CaF2-type NiSi2, substitutional Bi impurity at the Ni site (BiNi), 1 in every 16 substituted by r2SCAN+rVV10 (remark: doubtful) -> energy of substitution 7.0 eV
SnCu2Au2 (P4/mbm, No. 127), substitutional Al impurity at the Sn site (AlSn), 1 in every 6 substituted by optB88-vdW (remark: doubtful: it includes the strain energy of another functional's geometry) -> energy of substitution -0.6 eV
CuAl2-type In2Ag, substitutional Be impurity at the In site (BeIn), 1 in every 16 substituted by r²SCAN -> energy of substitution 1.4 eV
Nb3Si2 (P4/mbm, No. 127), substitutional Bi impurity at the Si site (BiSi), 1 in every 12 substituted by r2SCAN+SOC -> energy of substitution 4.0 eV
spinel Ga2ZnO4 (Fd-3m, No. 227), substitutional vanadium impurity at the Zn site, 1 in every 4 substituted by HSE06 (remark: doubtful: it includes the strain energy of another functional's geometry) -> energy of substitution -0.3 eV
ordered Zr0.5Ti1.5Ru (P4/mmm, No. 123), substitutional W impurity at the Ti site (WTi) (13-fold site), 1 in every 12 substituted by optB88-vdW (remark: doubtful: it includes the strain energy of another functional's geometry) -> energy of substitution 0.9 eV
Mo4S2Se3Te3 (P1, No. 1), substitutional Bi impurity at the Te site (BiTe) (site 2 of 3), 1 in every 6 substituted by LDA (remark: doubtful: it includes the strain energy of another functional's geometry) -> energy of substitution 1.2 eV
AgYBaTe3 (Cmcm, No. 63), substitutional Sb impurity at the Te site (SbTe) (3-fold site), 1 in every 18 substituted by r²SCAN (remark: doubtful) -> energy of substitution 2.0 eV
ordered PdGe0.5Si0.5 (P4mm, No. 99), substitutional Ag impurity at the Pd site (AgPd) (10-fold site), 1 in every 16 substituted by MACE-MPA-0 (machine-learned potential) -> energy of substitution 1.5 eV
In2AlAs3 (Cm), Ge substituting for Al, 1 in 5 by rSCAN (remark: doubtful: it includes the strain energy of another functional's geometry) -> energy of substitution 1.8 eV
pyrochlore-type In2Si2O7, substitutional Zn impurity at the In site (ZnIn), 1 in every 8 substituted by r2SCAN+rVV10 -> energy of substitution 1.9 eV
CaCuAl (P31m), Zn substituting for Al, 1 in 9 by r²SCAN -> energy of substitution 0.3 eV
Sc2GeSe4 (I41/amd), In substituting for Ge, 1 in 4 by SevenNet-0 (machine-learned potential) -> energy of substitution -0.9 eV
AlTaB (C2/c, No. 15), substitutional C impurity at the B site (CB), 1 in every 10 substituted by HSE06 (remark: doubtful: it includes the strain energy of another functional's geometry) -> energy of substitution 1.9 eV
rutile VO2 (P42/mnm), P substituting for O, 1 in 16 by r²SCAN (remark: doubtful) -> energy of substitution 5.6 eV
GaAgP2Se6 (P-31c, No. 163), substitutional Cd impurity at the Ga site (CdGa), 1 in every 4 substituted by SevenNet-l3i5+D3(BJ) (machine-learned potential) -> energy of substitution 0.1 eV
In5CuS4Se4 (P-42m, No. 111), substitutional P impurity at the Se site (PSe), 1 in every 8 substituted by r2SCAN+rVV10 -> energy of substitution 1.6 eV
FeV3Nb2 (R-3m, No. 166), substitutional Mn impurity at the Fe site (Mn_Fe), 1 in every 4 substituted by HSE06 (remark: doubtful: it includes the strain energy of another functional's geometry) -> energy of substitution 0.1 eV
GaPtSc (Pnma, No. 62), substitutional Ta impurity at the Sc site (TaSc), 1 in every 8 substituted by r²SCAN -> energy of substitution 2.1 eV
AlCuTi (Imma, No. 74), substitutional In impurity at the Al site (InAl), 1 in every 12 substituted by PBEsol (remark: doubtful: it relaxed to a cell whose proportions differ from the given one's by over 8%) -> energy of substitution 1.0 eV
CdI3 (C2, No. 5), substitutional Br impurity at the I site (BrI) (site 2 of 4), 1 in every 36 substituted by MS-B86bl (remark: doubtful: it includes the strain energy of another functional's geometry) -> energy of substitution 0.1 eV
Sn3Rh4As (Pm, No. 6), substitutional Pd impurity at the Rh site (PdRh) (next to 1 As, 2 Rh and 5 Sn), 1 in every 16 substituted by HSE06 -> energy of substitution -0.2 eV
SrTa4O11 (P6322), Se substituting for O (site 2 of 3), 1 in 22 by HSE06 -> energy of substitution 5.2 eV
Mn3Rh2Se8 (C2/m), Co substituting for Rh, 1 in 4 by PBEsol (remark: not the ground state) -> energy of substitution 0.3 eV
AlCoMn2 (F-43m, No. 216), substitutional Au impurity at the Al site (AuAl), 1 in every 8 substituted by PET-OMat-S (machine-learned potential) -> energy of substitution 2.4 eV
InV4C2Sb (P-6m2, No. 187), substitutional Zr impurity at the vanadium site (Zr_V) (site 2 of 2), 1 in every 16 substituted by r2SCAN+SOC (remark: doubtful: it includes the strain energy of another functional's geometry) -> energy of substitution -0.5 eV
MnTaGe (P-62m, No. 189), substitutional W impurity at the Ta site (WTa), 1 in every 9 substituted by mBEEF (remark: doubtful: it includes the strain energy of another functional's geometry) -> energy of substitution 1.1 eV
L12 Pd3V, substitutional Bi impurity at the vanadium site (Bi_V), 1 in every 8 substituted by AM05 (remark: not the ground state; doubtful: it includes the strain energy of another functional's geometry) -> energy of substitution 0.3 eV
Pb3S2Te (C2/c, No. 15), substitutional Ag impurity at the Pb site (AgPb) (site 1 of 2), 1 in every 18 substituted by PBEsol (remark: doubtful) -> energy of substitution 1.1 eV
PtIrSi4 (Fddd, No. 70), substitutional Ga impurity at the Si site (GaSi), 1 in every 16 substituted by SevenNet-l3i5 (machine-learned potential) (remark: doubtful: it relaxed to a cell whose proportions differ from the given one's by over 8%) -> energy of substitution 0.0 eV
ordered PdSe0.5S1.5 (P2_1, No. 4), substitutional Te impurity at the Se site (TeSe), 1 in every 4 substituted by r2SCAN+rVV10 -> energy of substitution 0.2 eV
AgPd3La2P4 (C222, No. 21), substitutional Cu impurity at the Pd site (CuPd) (4-fold site), 1 in every 9 substituted by vdW-DF2 -> energy of substitution 0.6 eV